Calculated properties

Task: estimate the r²SCAN result for AuLa (Pnma).
Answer: ΔE_f -0.9 eV per atom